| Crystal | Symmetry | Case | Functional | Remark | Theoretical bandgap energy [eV] | observed |
|---|---|---|---|---|---|---|
| monoclinic Sc2In2GaN5(100) surface | C2/m | 13.8 Å thick | BLYP | - | 0.00 | - |
| rhombohedral Al2S3 | R-3c | - | DFT-PBEsol | - | 2.38 | Al2S3 (α, P61): band gap 4.1 eV (300 K) |
| monoclinic In2Sn(100) surface | C2/m | 10.0 Å thick | DFT-PBEsol | - | 0.00 | - |
| trigonal MgScCu2Ga2 | P-3m1 | - | DFT-HSE06 | - | 0.00 | - |
| tetragonal HgS(001) surface | P42/mnm | 12.5 Å thick | DFT-PBEsol | - | 0.49 | bulk HgS (red, P3121): band gap 2.07 eV |
| monoclinic Bi4SeTe5 | P2/m | - | B3LYP | - | 1.11 | - |
| monoclinic GeSbSe | C2/m | nanosheet, layer count 1 | HSEsol | - | 0.90 | - |
| BaIrP | Cmce | (001) surface, 3.8 Å film | DFT-HSE06 | - | 1.06 | - |
| VGaO3 | Cmcm | - | DFT-HSE06 | not the ground state | 3.02 | - |
| CaAuZn3 | - | slab cut parallel to the (100) plane, around 8 Å in thickness | DFT-HSE06 | - | 0.00 | - |
| monoclinic Mg6Y3ScCo4 | Cm | - | DFT-HSE06 | - | 0.00 | - |
| tetragonal Pt5Cu4 | I4/mmm | - | DFT-HSE06 | - | 0.00 | - |
| tetragonal Ti4TaAl5(101) surface | P4/mmm | 8.3 Å thick | DFT-HSE06 | - | 0.00 | - |
| YAgSe2 | P-3m1 | - | optB88-vdW | - | 1.24 | - |
| tetragonal Fr2PtH2(100) surface | I4/mmm | 8.8 Å thick | r2SCAN+SOC | - | 0.48 | - |
| Ta2AuAl | P4mm | (110) surface, 6.0 Å film | TASK | - | 0.00 | - |
| BaNiO3 | P63mc | - | DFT-r2SCAN | doubtful | 1.59 | - |
| orthorhombic CaCuPd3Zn2 | Fmm2 | - | N12 | - | 0.00 | - |
| Sr3Zn2Sn4 | - | slab cut parallel to the (110) plane, film thickness ~9 Å, plane indexed on the ordered lattice, Ge replacing the outermost Sn atoms | DFT-HSE06 | - | 0.00 | - |
| Sc4Pt2AuAg | R-3m | - | DFT-HSE06 | - | 0.00 | - |
| monoclinic HfVSe3Te | Cm | nanosheet, 2L | HSE06+D3(BJ) | - | 0.00 | - |
| hexagonal MoTe2 | P-6m2 | nanosheet, layer count 1 | HISS+SOC | - | 1.23 | MoTe2 (P63/mmc): optical gap 1.1 eV (monolayer, direct) |
| tetragonal NbPd8(100) surface | I4/mmm | 12.4 Å thick | r2SCAN+D3(BJ)-ATM | - | 0.00 | - |
| Ti3Ir2Pt | P4/mmm | - | DFT-HSE06 | - | 0.00 | - |
| LaBr3 | - | slab cut parallel to the (0001) plane, ~11 Å thick, outermost Br replaced by I | TASK | - | 3.37 | - |
| PbSnS2 | - | slab cut parallel to the (10-10) plane, ~8 Å slab cut parallel to {211} of the cubic parent structure, with Hg occupying the outermost Pb sites | DFT-HSE06 | - | 0.59 | - |
| tetragonal MoCo8(101) surface | I4/mmm | 12.7 Å thick | DFT-r2SCAN | doubtful | 0.00 | - |
| monoclinic Be2ZnTe3 | Cc | - | DFT-HSE06 | - | 2.75 | - |
| Ga2Al2TeSe5 | P1 | - | DFT-HSE06 | - | 1.89 | - |
| monoclinic Rb2O4ICl | C2/m | - | DFT-HSE06 | - | 3.06 | - |
| rhombohedral La4InGa3(11-20) surface | R-3m | 13.3 Å thick | HSE12s | - | 0.00 | - |
| tetragonal BaPb3Se4 | P4/mmm | - | M06-HF | - | 6.57 | - |